At the r2SCAN level, Y4GeS3 (R-3m) (temperature: 300) (remark: without scattering by electrons; metallic, and in good metals electrons carry most of the heat; the lattice part leaves out scattering by electrons, so may be too high) shows a largest principal value of the r2SCAN BTE lattice thermal conductivity tensor at 300 K of 11.23 W/m-K, an isotropic average of the lattice thermal conductivity tensor at 300 K without isotopic disorder (phonon Boltzmann equation, r2SCAN meta-GGA) of 10.10 W/m-K, a κ_lat along the a axis at 300 K from the phonon Boltzmann equation in r2SCAN of 11.23 W/m-K, a b-axis κl at T = 300 K obtained by solving the BTE with the r²SCAN functional of 11.23 W/m-K and a κL along c at 300 K (r2SCAN-BTE) of 7.43 W/m-K. According to HSE06, diamond cubic Si (Fd-3m) has a calculated Eg (direct) of 3.31 eV. Experimentally, it has a smallest direct gap of 3.4 eV (300 K). At the HSE06 level, LiAg4F5 (I4) shows a calculated band-gap energy of 1.58 eV. According to r2SCAN, Zr2Si (dizirconium silicide) (I4/mcm) has a modulus of elasticity in shear of 96 GPa and an elastic modulus of 232 GPa. At the r²SCAN+rVV10 level, the (01-11) surface of HgBiAs (P3m1) shows a surface formation energy of 0.46 J/m2. According to AFQMC on cohesion (against r²SCAN), B20 ruthenium monosilicide has an AFQMC correction to E_coh of 0.34 eV per atom. According to r2SCAN, a BaPt5Ge2(001) slab (Immm) has a surface formation energy of 1.07 J/m2. At the HSE06 level, Li2ThN2 (P-3m1) shows a calculated Eg (direct) of 3.46 eV. At the r²SCAN+rVV10 level, the (010) surface of MgSiAsP (Cc) shows a surface formation energy of 0.93 J/m2. At the a photovoltaic cell's simulation (drift-diffusion, with G0W0's gap and AMSET on r²SCAN's bands) level, InGaS3 (Cmc21) (light: 405, lifetime: 1, gap: G0W0, bands: semilocal) shows a ηPV (405 nm laser illumination) of 0.00 %. According to r²SCAN+rVV10, LiHg2GaS4 (I-42m) has a mean atomic volume of 22.6 Å3/atom. At the r2SCAN level, h-LuFeO3 (P6_3cm) shows an incompressibility of 177 GPa. According to HSE06, TiPdGe (F-43m) has a calculated band-gap energy of 0.99 eV. According to r2SCAN, MoC (molybdenum monocarbide) (F-43m) has a ΔEf of 0.42 eV per atom. Experimentally, MoC (phase not stated) has a formation enthalpy of -28.5 kJ/mol (298.15 K). According to r²SCAN+U, SrMn2F6 (Pbcn) has a mean atomic volume of 14.2 Å3/atom. According to r2SCAN, MgZnSi (P63/mmc) has a calculated band-gap energy of 0.00 eV.